formula & symmetry & theory & result \\
\hline
Ni₂BeSi₂ & P3̄m1, No. 164 & r²SCAN & shear modulus 107 GPa; Young's modulus 270 GPa \\
LiCuSiS3 & Cc & r2SCAN+rVV10 & bulk modulus 62 GPa \\
Li₄Zn₂AlSbS₈ & C2, No. 5 & r2SCAN+rVV10 & volume 20.4 Å³/atom \\
SrAu₂O₄ & I4₁/a, No. 88 & r²SCAN & net magnetic moment 0.00 μB/atom \\
Co₅ZnGeSi & Pmmn, No. 59 & r²SCAN & density 8.58 g/cm³; energy above competing phases 37 meV/atom; cohesive energy 4.33 eV/atom; states at Fermi level 0.47 per eV per atom \\
Zr₅Cu₁₆Zn₃ & P4̄3m, No. 215 & r²SCAN & volume 14.0 Å³/atom \\
Rb₄Sc₁₅S₂₁ & Cm, No. 8 & r²SCAN & volume 22.5 Å³/atom \\
Cu₃O₄ & C2/m, No. 12 & r2SCAN+U & shear modulus 35 GPa; Young's modulus 95 GPa \\
BaInAsTe & P2₁/c, No. 14 & r2SCAN+rVV10 & net magnetic moment 0.00 μB/atom \\
Na₂Th₃Ge₃ & P6₃/mcm, No. 193 & r2SCAN+rVV10 & volume 26.0 Å³/atom \\
Ba₂Mo₂O₄(OH)F₇ & P1̄, No. 2 & HSE06 & calculated least direct gap 5.02 eV; calculated band gap with spin-orbit coupling 4.99 eV \\
Ac₂CuO₄ & Pbcm, No. 57 & r²SCAN & bulk modulus 122 GPa \\